DFT results

formula & symmetry & system & theory & remark & result \\
\hline
α-cristobalite SiO2(101) surface with 4.9 single silanol groups per nm² & - & C atom (in C12H14Hf; bonded to H, 2 C and Hf; one of 8 alike) of the adsorbed product of the step O-Hf(MeCp)2(OMe)* + H → O-Hf(MeCp)2* + MeOH (earlier: Hf(MeCp)2Me(OMe) binds at O-H and loses Me as CH4), surface coverage 0.61 nm⁻² & r2SCAN ΔSCF on r2SCAN+rVV10 geometries & not checked against measurements; the product may have lower forms & core-level C 1s binding-energy shift (relative to C bonded to H, 2 C and Hf in gaseous Hf(MeCp)2Me(OMe), 1.42, 1.42 and 2.50 Å from its heavy neighbours) -0.13 eV; initial-state part of the C 1s shift (relative to C bonded to H, 2 C and Hf in gaseous Hf(MeCp)2Me(OMe), 1.42, 1.42 and 2.50 Å from its heavy neighbours) 0.45 eV; final-state (screening) part of the C 1s shift (relative to C bonded to H, 2 C and Hf in gaseous Hf(MeCp)2Me(OMe), 1.42, 1.42 and 2.50 Å from its heavy neighbours) -0.58 eV \\
CH3C(CH2)O* dissociation into CH3CO* and CH2* on Mo(110) & - & - & r2SCAN+rVV10//rev-vdW-DF2 & not checked against measurements & ΔE_r (each adsorbed species calculated separately) -0.30 eV \\
a free-standing (101) film of 5 cation layers cut from tetragonal (P42/nmc) HfO2 & - & indexed on a 3.6 × 3.6 × 5.2 Å cell, with 2 × (O replaced by NH) on each face per 45 Å² cell & one-shot HSE06 on r2SCAN+rVV10 orbitals and geometries & this method missed its lab check; it may have no barrier to the lower form; sensitive to the arrangement of H; only metastable; the k-mesh can miss a band edge & depth of the bulk valence band maximum below the average of the two surface vacuum levels 7.41 eV \\
gaseous Si(vinyl)Cl3 & - & - & PBE0-D3(BJ) & - & permanent dipole moment 2.15 D; E(HOMO) -8.65 eV; calculated HOMO-LUMO separation 7.38 eV; zero-point vibrational energy 127.2 kJ mol⁻¹; standard entropy S° at 298 K 376 J/(mol K); harmonic wavenumber of the most intense infrared absorption 618 cm⁻¹ \\
amorphous InGaZnO4 & - & O atom (neighbours Ga at 1.84 Å (which has 4 O), Zn at 1.89 Å (2 O), Zn at 1.98 Å (4 O); 3.25 Å from the defect) at an O vacancy holding one H (charge +1; as H on metal; the missing O was bonded to 1 Ga and 2 Zn; nearest metals Zn at 1.8 Å, Zn at 2.6 Å, Ga at 3.5 Å, Zn at 3.6 Å and Zn at 3.6 Å) & HSE06 ΔSCF on r2SCAN geometries & not checked against measurements; a learned potential made the glass; includes a lasting rearrangement of the glass; without the cell's charged background, about 0.2 eV higher per unit of positive charge & O 1s core-level shift (CLS) from the mean O binding energy in the pristine film 0.74 eV \\
Ge dangling bond backed by two Si and one Ge near the interface of SiO2 on relaxed Si0.25Ge0.75(001) & - & 0.9 Å into the Si0.25Ge0.75 from interface 1, total charge 0, reaction: Ge• + H2 → Ge-H + H & RPBE + transition-state theory with a kT/h prefactor & one path at one site in one model; the released atom ends up bonded, not free; the same calculation in HSE06 missed its lab check & log10(k_f/s⁻¹) with zero-point energy correction at 125 °C 5.7; log10(k_f/s⁻¹) with zero-point energy correction at 400 °C 8.9 \\
thermal ALD of CoAl on Al/Co-terminated CoAl(110) from Co(iPr-amd)2, then AlH(CH3)2 & - & doses: 10 Pa for 2 s then 100 Pa for 10 s, with 5 s purges, iPr-amd: N,N'-diisopropylacetamidinate & a mean-field microkinetic model on optB88-vdW//rev-vdW-DF2 (worse than guessing on published processes) & this model missed its lab check; the precursor already loosens a ligand as it lands; the model has no sink for the precursor's carbon, so any that stays limits growth; no growth of CoAl, with solid C favoured; that may be false, as this functional puts deposition too far uphill & net Al deposition per ALD cycle at 100 °C 0.00 atoms/nm²; net Co deposition per ALD cycle at 100 °C 0.00 atoms/nm²; net Al deposition per ALD cycle at 300 °C 0.00 atoms/nm²; net Co deposition per ALD cycle at 300 °C 0.00 atoms/nm²; net Al deposition per ALD cycle at 400 °C 0.90 atoms/nm²; net Co deposition per ALD cycle at 400 °C 0.00 atoms/nm² \\
SiHMe3 adsorbed on Ru(0001), with a quarter layer of O in hcp hollows (2×2) & - & molecular adsorption, coverage 0.99 nm⁻² & vdW-DF2 & at best metastable, as a reacted form is lower in r2SCAN+rVV10 & minimum H-Ru distance between adsorbate H and surface Ru 1.87 Å \\
C & Fd-3m & Cu on C's site, charge 0, spin 3/2, about Td symmetry, nucleus: Cu with 4 C at 1.79 Å, part of the defect and with the most spin & HSE06 & transition-metal guests' couplings missed their lab check; much of the isotropic part may be the PAW potential's error; the orbital term is left out, and may be large & Fermi contact contribution to the ⁶³Cu hyperfine coupling -164 MHz \\
reaction Al(hfac)(CH3)* → Al(hfac)* + CH3* on Cu(111) & - & hfac: hexafluoroacetylacetonate & rev-vdW-DF2 & this method puts whole depositions too far uphill & ΔE_r (each adsorbed species calculated separately) 0.69 eV \\
the gas-phase dissociative electron attachment e⁻ + GeF2(NH2)2 → GeF2(NH2) + NH2⁻ & - & - & r2SCAN-D4//ωB97X-D3(BJ) & not checked against measurements & 0 K thermochemical threshold energy 2.98 eV \\
the gas-phase dissociative ionization e⁻ + ZnH(NiPr2) → ZnH + NiPr2⁺ (rearranged) + 2 e⁻ & - & - & ωB97M-V//ωB97X-D3(BJ) & not checked against measurements & 0 K thermochemical threshold energy 8.19 eV \\
clean W(110) surface & - & reaction Si(nBu)(OH)3 → C4H11O3Si* + H* (by C-H scission; Si(nBu)(OH)3 = butyltrihydroxysilane), supercell area of 1.13 nm² & r2SCAN+rVV10 & crowded by its periodic images & d_TS(C–H) of the bond cleaved in the reaction 1.47 Å; lower bound for the imaginary normal-mode frequency of the first-order saddle point 955 cm⁻¹ \\
reaction acac* → CH3C(CH)O* + CH3CO* on Al/Rh-terminated RhAl(110) & - & acac: acetylacetonate & rev-vdW-DF2 & this method missed its lab check & transition-state energy relative to the adsorbed reactant 0.65 eV \\
cubic BP & - & tantalum replacing boron & r²SCAN & - & QTAIM charge of the Ta atom with the defect in the +2 charge state 1.54 e; QTAIM charge of the Ta atom with the defect in the +1 charge state 1.43 e; QTAIM charge of the Ta atom with the defect in the 0 charge state 1.21 e \\
hexagonal close-packed Re & - & r2SCAN-relaxed structure & r2SCAN + spin-orbit coupling + Boltzmann transport with a constant mean free path & the same calculation in r2SCAN missed its lab check; the lattice has imaginary phonons at 295 K in one or more functionals & weak-field ordinary Hall coefficient at 295 K with the magnetic field along the a axis 1.47 ×10⁻¹⁰ m³/C; normal Hall coefficient at 295 K in a weak magnetic field parallel to c (negative for n-type conduction) 1.56 ×10⁻¹⁰ m³/C; directionally averaged low-field Hall coefficient R_0 at T = 295 K 1.50 ×10⁻¹⁰ m³/C \\
gaseous BF3(OH2) & - & name: aquatrifluoroboron & ωB97M-V//ωB97X-D3(BJ) & - & energy of the optimised cation (weakly bound fragments) relative to the cation at the neutral geometry -1.71 eV \\
wurtzite AlN with Hf replacing Al at the 180° domain wall on (21-30) & - & IDB* domain wall, kink-to-kink distance 2½ cells, step carried by the kinks already present, charge state q = +1, planar defect density of 1 per 123 Å² of wall & LDA on r2SCAN+rVV10 geometries & not checked against measurements; uncorrected for its images' field, which can attract the wall & defect binding energy at the domain wall, where positive values favor binding 0.062 eV; absolute value of the defect energy difference between the two domains 0.000 eV \\
H at the coincidence interface of Rh(111) with N-terminated TiN(111) & - & one solute atom per 1.00 nm², matched at 16:13 surface cells, rotated by 13.9°, TiN strained by -0.4% and -0.4% & PBEsol & the same calculation in r2SCAN missed its lab check; an idealized interface, with no sites tried inside the TiN & ΔW_sep per solute atom (Rice-Wang), solute on the TiN fracture surface, negative for embrittlement -1.57 eV \\
Cu2O(100) with 5.6 bridging OH per nm² (a model of copper's native oxide) & - & Mo(C6H6)2 adsorbed, 1.43 nm² cell & transition-state theory on HSE06-D3(BJ)//r2SCAN+rVV10 & not checked against measurements; a structure isn't fully relaxed & Arrhenius parameter E_a of molecular desorption at 250 °C 0.94 eV; log10 of the molecular desorption rate constant in s⁻¹ at 150 °C 5.3; log10 of the molecular desorption rate constant in s⁻¹ at 250 °C 7.5; log10 of the molecular desorption rate constant in s⁻¹ at 350 °C 8.9; log10 of the molecular desorption rate constant in s⁻¹ at 450 °C 10.0 \\
Σ9 (111)/(-1-15)[1-10] asymmetric tilt grain boundary in diamond-cubic Si & - & - & PBEsol & from thin grains and few k-points, so it can be tenths of an eV off & highest filled level measured from the bulk valence band maximum -0.10 eV; lowest empty level relative to the bulk CBM 0.04 eV \\
O interstitial in amorphous In-Zn-O (In:Zn = 1:1) & - & at a site where it rests at charge 0 as a peroxide ion, with O bonded to Zn at 1.97 Å, In at 2.33 Å, In at 2.40 Å, and O bonded to In at 2.17 Å, Zn at 2.35 Å, In at 2.38 Å & HSE06 (relaxed in HSE06) & a learned potential made the glass; not checked against measurements, and a related check on crystals missed; the RPA puts such levels lower in energy; one site in one model & (2−/0) charge transition level below the CBM 0.48 eV \\
SiC & P63mc & triple Shockley stacking fault (9,3) on (0001), 6H polytype, Zhdanov numbers counted towards the Si face, repeated every 60 Å & TASK on r2SCAN geometries & not checked against measurements & calculated BGN 0.642 eV; valence-band offset relative to the perfect crystal (positive when the edge is higher) 0.053 eV; E_CBM − E_CBM(perfect crystal) -0.589 eV \\
a parallel bilayer of WS2 on MoS2 in AbA CaC stacking & - & sites lettered from the bottom, anions in capitals, strained to a common lattice & rev-vdW-DF2 & not checked against measurements; sensitive to the choice of valence shells & stacking energy relative to AbA BcB -0.99 meV per unit cell; distance from the top atomic plane of the lower layer to the bottom atomic plane of the upper layer 3.034 Å \\